Calculated properties

r2SCAN predicts that the neutral oxygen interstitial in Al3Ga7 (space group #2) (30 atoms per supercell) (remark: doubtful) has a D(E) averaged from about 0.4 eV below to about 0.4 eV above E_F of 0.321 states/eV per atom.
Experimentally, BaTiO3 (phase not stated) has an electron affinity of 3.82 eV (conduction band minimum relative to vacuum). r2SCAN gives a (001) slab of barium titanium oxide (BaTiO3) (space group #15) (slab thickness = 8.9 Å) a CBM depth below vacuum of 1.51 eV.
HSE06 gives a neutral Li interstitial in Mg2CoWO6 (space group R3) (40-atom cell) a computed largest spacing between adjacent energy levels near the Fermi level of 2.868 eV, a computed E_gap (HOMO-LUMO) of 0.208 eV, a net μ_spin per cell of 11 μB and a maximum atom-resolved spin moment of 2.653 μB.
vdW-DF2 gives Ga2Cr2SeS5 (space group #8) an average electron effective mass of 0.96 m0.
LDA predicts that a tantalum substitutional on titanium (next to 6 Ge, 4 Si, 2 Ti and 2 W) in WTi3Ge4Si4 (space group #3) (substitution level 1/6) has a D(E) averaged from about 0.4 eV below to about 0.4 eV above E_F of 0.403 states/eV per atom.
GAM gives Ga5As2Sb3(100) surface (space group #119) (slab thickness = 4.2 Å) an IP of 4.63 eV.
SCAN+rVV10 predicts that germanium monotelluride (GeTe) (space group #166) has a D(E) averaged from about 0.4 eV below to about 0.4 eV above E_F of 0.093 states/eV per atom.
r2SCAN predicts that neutral gold on the bismuth site in BiAu7 (space group #225) (32-atom cell, Au-rich growth conditions) has a defect formation enthalpy ΔH_f of -0.13 eV.